Calculated properties

Br2FTl3 (Immm, #71) / r²SCAN / mean electron effective mass 0.33 m_e
KSe3Sn (P-1, #2) / LDA / mean electron effective mass 0.43 m_e
Cd3PbSeTe3 (Pmm2, #25) / PBEsol / mean electron effective mass 0.25 m_e
ordered Mg0.25Cd0.5Zn0.25S (P3m1, #156) / PBEsol / mean electron effective mass 0.16 m_e
SrCuLaSe3 (P21/m) / PBEsol / mean electron effective mass 0.55 m_e
As3Ga2In4P3 (P3m1, #156) / r²SCAN / mean electron effective mass 0.05 m_e
AgAs2Ba2Li (P-6m2, #187) / r²SCAN (remark: doubtful) / mean electron effective mass 0.09 m_e
Ca4O3Te (Pm-3m, #221) / LDA / mean electron effective mass 0.44 m_e
ordered Al0.5Ga0.5Se (Cm, #8) / HSE06+D3(BJ) (remark: doubtful) / mean electron effective mass 0.57 m_e
Al4AsGa3P6 (R3m, #160) / HSE06 / mean electron effective mass 0.33 m_e
IrMgNbZn (F-43m, #216) / HSE06 / mean electron effective mass 0.42 m_e
LuTaO4 (Cmc21) / r²SCAN / mean electron effective mass 1.64 m_e
CaCuBiTe3 (P21/m) / AK13 / mean electron effective mass 0.47 m_e
Mg6HfO8 (Fm-3m) / WC / mean electron effective mass 0.35 m_e
SeTe2Zn3 (I-4m2, #119) / PBEsol / mean electron effective mass 0.08 m_e
Hf2O6PbSn (R3m, #160) / LDA / mean electron effective mass 0.38 m_e
YInS2 (P63/mmc) / HSE06 / mean electron effective mass 0.42 m_e
AlLa3S6 (P3m1, #156) / r²SCAN / mean electron effective mass 1.68 m_e
CaI6In2Mg (Pm, #6) / MVS (remark: doubtful) / mean electron effective mass 0.56 m_e
ordered Sn0.25Si0.625Ge0.125 (Pm, #6) / r2SCAN+rVV10 (remark: doubtful: the gap is so narrow that the bands may be inverted) / mean electron effective mass 0.24 m_e
Al2BPAs2 (P3m1) / r²SCAN / mean electron effective mass 0.17 m_e
ordered Mg0.5Cd0.25Zn0.25Se0.25S0.75 (Pm, #6) / PBEsol / mean electron effective mass 0.19 m_e
TiSi3C4 (P-4m2) / MS2 (remark: doubtful) / mean electron effective mass 0.39 m_e
H2O2ScY (P-4m2, #115) / LDA / mean electron effective mass 0.82 m_e